DFT results

Within RPBE ΔSCF on r2SCAN+rVV10 geometries, a surface Ir atom (bonded to 9 Ir, and to W of the adsorbate; 0.1 Å above the adsorbate-free surface's top heavy atom) beside intact adsorbed W(NtBu)2(NMe2)2 on bare Ir(111) (coverage 0.63 per nm²) (remark: its lab check passed, but had no case like this) is found to have an Ir 4f7/2 binding energy (referenced to the Fermi level, calibrated to one measured line) of 60.37 eV and a ΔBE(Ir 4f7/2) vs. the substrate peak of -0.44 eV.
The reaction O-H* + Nb(NtBu)(NEt2)3 → O-Nb(NtBu)(NEt2)2* + HNEt2 (first ligand exchange) on α-cristobalite SiO2(101) at a hydroxyl coverage of 4.9 nm⁻² (one OH per silanol Si) (computational cell spanning 1.63 nm^2) was studied in HSE06-D3(BJ)//r2SCAN+rVV10 with a ωB97M-V cluster correction (remark: not checked against measurements), where its reactant E_ad (negative for exothermic adsorption) equals -1.39 eV, its final-state energy with the by-product desorbed, referenced to the isolated reactants equals -1.71 eV, its reaction energy from isolated reactants to adsorbed products (before desorption) equals -2.13 eV and its volatile by-product desorption energy equals 0.41 eV.
Within ωB97X-D3(BJ), the transition state of the gas-phase ligand exchange NbH3Cp2 + AlH3 → NbH4Cp + AlH2Cp (2-step reaction in the singlet state, step 1) is found to have an imaginary frequency magnitude of 182 cm-1, a Nb–Al distance for the extra bond between the two reactants of 3.15 Å, a Mayer bond order of the additional Nb–Al bond between the two reactants of 0.20 and a sum of Hirshfeld atomic charges Σq over the fragment from reactant 1 of 0.22 e.
the post-reaction complex of the ligand exchange Al(CH3)2Cl + SiH2I2 → Al(CH3)2I + SiH2ClI in the gas phase (spin multiplicity 1) was studied in ωB97M-V//ωB97X-D3(BJ) (remark: not checked against measurements), where its enthalpy change from the free reactants at 298 K equals -33.8 kJ mol⁻¹.
An interstitial Cr atom (Cr_i) in Ta (space group Im-3m, no. 229) was studied in r²SCAN, where its net Bader charge of chromium equals -0.71 e, its local magnetic moment on Cr equals 0 Bohr magnetons, its Ω_rel equals 18.0 Å^3 and its d_min(Cr-Ta) equals 2.22 Å.
Within HSE06 ΔSCF on r2SCAN+rVV10 geometries, a Cl atom (bonded to Hf; one of 2 alike) of intact adsorbed HfCl4 on hydroxyl-covered α-Al2O3(0001) bearing 5.1 bridging and 5.1 terminal OH per nm² (θ = 0.73 nm⁻²) (remark: its lab check passed, but had no case like this; a bond of the surface opens) is found to have a Cl 2p3/2 BE (vs. E_vac of the adsorbate-free surface, one-point calibration to experiment) of 204.60 eV.
Within r²SCAN, an In atom (with a share of the trapped electrons; neighbours O at 2.08, 2.11, 2.14 and 2.30 Å; nearest metal In at 2.86 Å; 1.54 Å from the defect) at an O vacancy (charge 0; the missing O was bonded to 4 In; nearest metals In at 1.5 Å, In at 1.9 Å, In at 2.4 Å, In at 2.6 Å and In at 3.7 Å) in amorphous multicomponent oxide with In, Ga and Zn cations in a mole ratio of 10:1:1 (remark: such values missed their lab check, which had only other elements; a learned potential made the glass; includes a lasting rearrangement of the glass) is found to have a ¹¹⁵In quadrupolar coupling constant C_Q of -103 MHz and a η_Q of 0.40.
Within HISS, a near-interface Ge vacancy in GeO2/Ge(001) (5.1 Å on the Ge side of interface 1, site bonded to 4 Ge atoms) (remark: one site in one model; shallow levels aren't counted) is found to have an equilibrium charge state at E_F = E_VBM of Ge of 0.00 e and a stable charge state at the Ge CBM of -2 e.
F adatom (on Se face) on free-standing Janus 2H-WSSe monolayer was studied in HSE06 (remark: such sites, shapes and spins missed their lab check), where its net spin magnetic moment (q = +1) equals 0.0 Bohr magnetons, its d_min(F–Se) in charge state +1 equals 1.74 Å, its perpendicular height of the F atom above the sheet's outermost atomic plane for q = +1 equals 1.48 Å, its net Bader charge of F in the +1 charge state equals -0.60 e, its net spin magnetic moment (q = 0) equals 1 Bohr magnetons and its d_min(F–Se) in charge state 0 equals 2.00 Å.
Within PBEsol ΔSCF on r2SCAN+rVV10 geometries, a surface O atom (bonded to H and 2 Hf, and to Ta of the adsorbate; 0.1 Å above the adsorbate-free surface's top heavy atom) beside the adsorbed product of the step O-H* + Ta(NtBu)(NEt2)3 → O-Ta(NtBu)(NEt2)2* + HNEt2 on surface-hydroxylated m-HfO2(001) (7.6 OH_br/nm²) (θ = 0.95 nm⁻²) (remark: its lab check passed, but had no case like this; the product may have lower forms) is found to have an O 1s BE (vs. E_vac of the adsorbate-free surface, one-point calibration to experiment) of 537.24 eV and a ΔBE(O 1s) vs. the substrate peak of 1.84 eV.
Within r2SCAN on r2SCAN+rVV10 geometries, a Cl atom (in Cl3Hf; bonded to Hf; Cl-Hf 2.33 Å; one of 2 alike) of the adsorbed product of the step HfCl4 → HfCl3* + Cl* on pristine InAs (110) facet (θ = 0.64 nm⁻²) (remark: the product may have lower forms) is found to have an atoms-in-molecules (AIM) charge on Cl in the ground state of -0.62 e, a Bader charge of Cl with the core hole (hole charge included) of 0.04 e and an increase in the adsorbate's Bader electron population with the core hole (an overestimate of the charge transfer) of 0.30.
Within r²SCAN, an In atom (with a share of the trapped electrons; neighbours O at 2.10, 2.17 and 2.24 Å; nearest metal In at 2.78 Å; 3.39 Å from the defect) at an O vacancy holding one H (charge -1; as H on metal; the missing O was bonded to 3 In; nearest metals In at 1.9 Å, In at 2.0 Å, In at 3.4 Å, In at 3.5 Å and Zn at 3.5 Å) in amorphous oxide of In and Zn in the atomic ratio 5:1 (remark: a learned potential made the glass; it may ionize in a larger cell; metals trap two of the electrons, and in HSE06 such forms are almost never as stable as charge +1) is found to have a change in atomic-sphere s occupancy Δn_s (same atom, with the defect minus without) of 0.24.